At the r2SCAN level, Ti2RuIr2Ge2 [I-42d] shows a G of 101 GPa and a tensile modulus of 261 GPa.
At the r2SCAN level, uranium trialuminide [I4/mmm] shows a G of 37 GPa and a tensile modulus of 95 GPa.
At the r2SCAN level, AlHf₃NiPt₂SbSn [Imm2] shows a G of 74 GPa and a tensile modulus of 190 GPa.
According to r2SCAN+rVV10, HfO₄Th [P2/c] has a G of 80 GPa and a tensile modulus of 209 GPa.
According to r2SCAN, HoLiTe₂ [I4₁/amd] has a G of 26 GPa and a tensile modulus of 65 GPa.
According to r2SCAN, half-Heusler CoSnTa [F4̄3m] has a G of 96 GPa and a tensile modulus of 243 GPa.
According to r2SCAN+U, B₄Cu₂O₇ [I4₁cd] has a G of 33 GPa and a tensile modulus of 85 GPa.
Measurements on Dy2O3 (Ia-3) find a shear modulus of 65 GPa (ceramic, 298 K, extrapolated to zero porosity) and a Young's modulus of 160 GPa (ceramic). At the r2SCAN level, Dy2O3 [R-3c] shows a G of 67 GPa and a tensile modulus of 177 GPa.
At the r2SCAN level, CaPd₅ [P6/mmm] shows a G of 53 GPa and a tensile modulus of 139 GPa.
According to r2SCAN+rVV10, TiNb2S9 [P21/m] has a G of 28 GPa and a tensile modulus of 70 GPa.
At the r2SCAN level, cubic antiperovskite NNi₃Zn shows a G of 76 GPa and a tensile modulus of 204 GPa.
At the r2SCAN+rVV10 level, CaCsO₁₀Si₄Tl [P1̄] shows a G of 25 GPa and a tensile modulus of 63 GPa.
According to r2SCAN+rVV10, BiCs₂Se₃Tl [P2₁3] has a G of 6 GPa and a tensile modulus of 17 GPa.
At the r2SCAN level, Cr₄Mo₄Si₂₃Tc₄ [P1] shows a G of 162 GPa and a tensile modulus of 391 GPa.
At the r2SCAN+rVV10 level, LiSb₂Te₂ [Cm] shows a G of 16 GPa and a tensile modulus of 40 GPa.
At the r2SCAN level, RhSe₄TlZn₂ [R3̄m] shows a G of 31 GPa and a tensile modulus of 80 GPa.
At the r2SCAN level, yttrium dialuminide [P6₃/mmc] shows a G of 68 GPa and a tensile modulus of 160 GPa.
According to r2SCAN+rVV10, GaHgIn₂P₅Sn [C222₁] has a G of 37 GPa and a tensile modulus of 94 GPa.
At the r2SCAN+rVV10 level, In₈MoSb₁₅SeSn₄Zn₃ [Cm] shows a G of 20 GPa and a tensile modulus of 52 GPa.
At the r2SCAN level, AlCu₂Ni [P4mm] shows a G of 54 GPa and a tensile modulus of 147 GPa.
According to r2SCAN+U, Mg2HfTiO6 [Ibca] has a G of 92 GPa and a tensile modulus of 234 GPa.
According to r2SCAN, CdCu₂GeS₂Se₂ [C2] has a G of 27 GPa and a tensile modulus of 72 GPa.
At the r2SCAN level, Be₂C₂Si [P4₂/nmc] shows a G of 204 GPa and a tensile modulus of 456 GPa.
At the r2SCAN level, Ba₃CIr [Pmmm] shows a G of 12 GPa and a tensile modulus of 30 GPa.